According to r2SCAN+rVV10, an O atom (bonded to C) of intact adsorbed CoCp(CO)2 on bare amorphous InGaZnO4 (coverage 0.86 per nm²) (remark: one small patch, and a learned potential made the glass; a bond of the surface opens) has a bond distance R(O–C) of 1.15 angstrom and a height along the surface normal, measured from the adsorbate-free slab's topmost heavy atom of 0.2 angstrom. According to r²SCAN, an O atom (bonded to 2 In and 2 Ga; 3.48 Å from the defect) at an O vacancy holding one H (charge -1; as H on metal; the missing O was bonded to 3 In and 1 Zn; nearest metals In at 2.2 Å, In at 2.2 Å, Zn at 2.3 Å, In at 2.3 Å and Ga at 3.2 Å) in amorphous phase of In-Ga-Zn-O with 4:2:3 cation stoichiometry (remark: such values missed their lab check; a learned potential made the glass; it may ionize in a larger cell; metals trap two of the electrons, and in HSE06 such forms are almost never as stable as charge +1) has a ¹⁷O quadrupolar coupling constant C_Q of 3.54 MHz and an EFG tensor asymmetry of 0.31. At the r2SCAN+rVV10 level, a shorted capacitor of polar (Pca21) Hf0.5Zr0.5O2 (001) between Pt(110) electrodes (8 cation planes thick, ordered alloy, fcc Pt strained to fit the film, abrupt single-domain model, polarization counted from cubic fluorite, polarized from bottom to top, with one O moved from the film's outermost layer into the electrode at the top interface, one per 79 Å², neutral cell, planes counted from the interface that the polarization points away from) (remark: not checked against measurements; the electrode is strained by up to 5.7%; an electrode reconstructed; the defect is spread over several sites) shows a layer-averaged cation Bader charge (cation layer 7) of 2.66 e and a layer-averaged cation Bader charge (cation layer 8) of 2.47 e. At the ωB97M-V//ωB97X-D3(BJ) level, gaseous LuH (name: lutetium monohydride) shows a contribution of lutetium 6s atomic orbitals to the molecular orbital that loses an electron on vertical ionization of 66 %, a contribution of hydrogen 1s atomic orbitals to the molecular orbital that loses an electron on vertical ionization of 14 %, a contribution of lutetium 5d atomic orbitals to the molecular orbital that loses an electron on vertical ionization of 10 %, a hole-orbital weight outside the occupied free-atom shells (vertical ionization) of 10 % and a r$_{rms}$ (ionized orbital, vertical ionization) of 2.0 angstrom.